DFT results

When wurtzite beryllium monoxide is calculated with r2SCAN, the ρ_calc is 3.03 g cm⁻³, the formation energy ΔEcp relative to the most competing phases is -2964 meV atom⁻¹ and the energy of cohesion is 6.30 eV per atom. As measured, it has a density of 3.03 g/cm³ (alpha, 300 K) and a cohesive energy of 281 kcal/mol (experimental atomization energy per formula unit).

We ran r2SCAN on NbZrYB6 (space group R3m) and found that its ρ_calc is 6.00 g cm⁻³, its formation energy ΔEcp relative to the most competing phases is 27 meV atom⁻¹, its energy of cohesion is 6.77 eV per atom and its D(EF) is 0.09 per eV per atom.

When Al3MgSiP5 (space group C222) is calculated with r²SCAN+rVV10, the ρ_calc is 2.33 g cm⁻³, the formation energy ΔEcp relative to the most competing phases is 37 meV atom⁻¹ and the energy of cohesion is 4.17 eV per atom.

When PtIr2Hf2ScSb3 (space group P3m1) is calculated with r2SCAN, the ρ_calc is 11.83 g cm⁻³, the formation energy ΔEcp relative to the most competing phases is 10 meV atom⁻¹ and the energy of cohesion is 6.05 eV per atom.

When BiCdSrCs2As (space group P4/nmm) is calculated with r²SCAN+rVV10, the ρ_calc is 5.29 g cm⁻³, the formation energy ΔEcp relative to the most competing phases is 67 meV atom⁻¹, the energy of cohesion is 2.45 eV per atom and the D(EF) is 0.09 per eV per atom.

We ran r²SCAN+U on CrF2 (space group P21/c) and found that its ρ_calc is 3.81 g cm⁻³ and its formation energy ΔEcp relative to the most competing phases is 14 meV atom⁻¹. In experiments on it, the density is 3.79 g/cm³ (monoclinic).

We ran r2SCAN on Be2Si8C9 (space group P3m1) and found that its ρ_calc is 3.10 g cm⁻³, its formation energy ΔEcp relative to the most competing phases is 74 meV atom⁻¹ and its energy of cohesion is 6.20 eV per atom.

We ran r2SCAN on Pt2LaSr7 (space group C2) and found that its ρ_calc is 4.20 g cm⁻³ and its energy of cohesion is 3.25 eV per atom.

When BiLiI4 (space group P2/m) is calculated with r²SCAN+D4, the ρ_calc is 5.23 g cm⁻³ and the formation energy ΔEcp relative to the most competing phases is 13 meV atom⁻¹.

We ran r2SCAN on YAuS2 (space group R-3m) and found that its ρ_calc is 5.44 g cm⁻³, its formation energy ΔEcp relative to the most competing phases is 47 meV atom⁻¹ and its energy of cohesion is 4.85 eV per atom.

We ran r²SCAN+rVV10 on MgAs4 (space group P41212) and found that its ρ_calc is 4.65 g cm⁻³, its formation energy ΔEcp relative to the most competing phases is -43 meV atom⁻¹ and its energy of cohesion is 3.11 eV per atom. Experiment gives MgAs4 (P41212) a density of 4.62 g/cm³.

When SnPd3O8 (space group P21/c) is calculated with r2SCAN, the ρ_calc is 7.21 g cm⁻³ and the energy of cohesion is 3.97 eV per atom.

We ran r²SCAN+rVV10 on K3InP2 (space group Ibam) and found that its ρ_calc is 2.65 g cm⁻³, its formation energy ΔEcp relative to the most competing phases is -20 meV atom⁻¹ and its energy of cohesion is 2.62 eV per atom. Measurements on it find a density of 2.58 g/cm³ (orthorhombic, X-ray density).

When PdGa2 (space group Fm-3m) is calculated with r2SCAN, the ρ_calc is 7.86 g cm⁻³, the formation energy ΔEcp relative to the most competing phases is 18 meV atom⁻¹, the energy of cohesion is 3.69 eV per atom and the D(EF) is 0.36 per eV per atom.

When Ti2Hf2N5 (space group Cmcm) is calculated with r2SCAN, the ρ_calc is 8.93 g cm⁻³, the formation energy ΔEcp relative to the most competing phases is 41 meV atom⁻¹, the energy of cohesion is 6.93 eV per atom and the D(EF) is 0.15 per eV per atom.

We ran rev-vdW-DF2 on Pb4Sb3 (space group R-3m) and found that its ρ_calc is 8.58 g cm⁻³, its formation energy ΔEcp relative to the most competing phases is 31 meV atom⁻¹ and its D(EF) is 0.40 per eV per atom.

When ZnMgSi2As4 (space group I-4) is calculated with r2SCAN, the ρ_calc is 4.12 g cm⁻³, the formation energy ΔEcp relative to the most competing phases is 14 meV atom⁻¹ and the energy of cohesion is 3.34 eV per atom.

When AuCuDy (space group I4mm) is calculated with PBEsol, the ρ_calc is 12.62 g cm⁻³ and the D(EF) is 0.37 per eV per atom.

When SrC3Cl (space group P21/m) is calculated with r2SCAN, the ρ_calc is 3.64 g cm⁻³, the formation energy ΔEcp relative to the most competing phases is 16 meV atom⁻¹, the energy of cohesion is 6.09 eV per atom and the D(EF) is 0.11 per eV per atom.

We ran r2SCAN on BeCaP2 (space group Pnma) and found that its ρ_calc is 2.69 g cm⁻³, its formation energy ΔEcp relative to the most competing phases is 50 meV atom⁻¹, its energy of cohesion is 4.02 eV per atom and its D(EF) is 0.01 per eV per atom.

When Y4N3 (space group R-3m) is calculated with r2SCAN, the ρ_calc is 5.44 g cm⁻³, the formation energy ΔEcp relative to the most competing phases is 20 meV atom⁻¹, the energy of cohesion is 6.07 eV per atom and the D(EF) is 0.22 per eV per atom.

When La3V2O12As (space group C2/c) is calculated with r2SCAN, the ρ_calc is 5.40 g cm⁻³ and the energy of cohesion is 6.27 eV per atom.

We ran r2SCAN on Si5Se6 (space group F-43m) and found that its ρ_calc is 3.44 g cm⁻³, its formation energy ΔEcp relative to the most competing phases is 55 meV atom⁻¹ and its energy of cohesion is 3.88 eV per atom.

When Hg3SeS2 (space group P42/mnm) is calculated with r²SCAN+rVV10, the ρ_calc is 7.36 g cm⁻³, the formation energy ΔEcp relative to the most competing phases is 80 meV atom⁻¹, the energy of cohesion is 2.01 eV per atom and the D(EF) is 0.00 per eV per atom.